DFT results

We ran r2SCAN+rVV10 on CaFrI3 (space group P63/mmc) and found that its mass per unit volume is 4.72 g/cm³ and its E_hull (compound itself excluded from the hull) is 9 meV per atom.
We ran PBE on CuRhRuZr6 (space group I4cm) and found that its mass per unit volume is 7.66 g/cm³, its E_hull (compound itself excluded from the hull) is 18 meV per atom, its cohesion energy is 6.27 eV/atom and its electronic DOS g(E_F) is 1.26 per eV per atom.
When Ag2Te4Tl2Zr (space group C222) is calculated with r2SCAN+rVV10, the mass per unit volume is 7.02 g/cm³, the E_hull (compound itself excluded from the hull) is 50 meV per atom and the cohesion energy is 3.48 eV/atom.
We ran r2SCAN on B2 IrLu (space group Pm-3m) and found that its mass per unit volume is 16.43 g/cm³, its cohesion energy is 6.74 eV/atom and its electronic DOS g(E_F) is 0.31 per eV per atom.
We ran PBE on Ge2HoNbRu4 (space group I41/amd) and found that its mass per unit volume is 10.77 g/cm³ and its E_hull (compound itself excluded from the hull) is 19 meV per atom.
We ran PBE on F6FeLiNi (space group C2/m) and found that its mass per unit volume is 3.81 g/cm³, its E_hull (compound itself excluded from the hull) is 24 meV per atom and its cohesion energy is 4.21 eV/atom.
When Cs2MoO6Th (space group Fm-3m) is calculated with r2SCAN, the mass per unit volume is 7.15 g/cm³, the E_hull (compound itself excluded from the hull) is 258 meV per atom and the cohesion energy is 5.60 eV/atom.
When As4FeOs (space group P21212) is calculated with r2SCAN, the mass per unit volume is 9.37 g/cm³, the E_hull (compound itself excluded from the hull) is 16 meV per atom and the cohesion energy is 4.24 eV/atom.
We ran r2SCAN on Ba3HfO9Re2 (space group Cmmm) and found that its mass per unit volume is 8.98 g/cm³ and its cohesion energy is 6.30 eV/atom.
We ran PBE on Cu3LaSi2 (space group P6/mmm) and found that its mass per unit volume is 6.55 g/cm³, its E_hull (compound itself excluded from the hull) is 202 meV per atom, its cohesion energy is 4.28 eV/atom and its electronic DOS g(E_F) is 0.41 per eV per atom.
When RbMg4BiAs2 (space group P4/mmm) is calculated with r2SCAN, the mass per unit volume is 3.92 g/cm³, the E_hull (compound itself excluded from the hull) is 75 meV per atom and the cohesion energy is 2.61 eV/atom.
When F24MoNi3Sr3 (space group R3m) (no spin) is calculated with r2SCAN, the mass per unit volume is 3.12 g/cm³ and the cohesion energy is 4.13 eV/atom.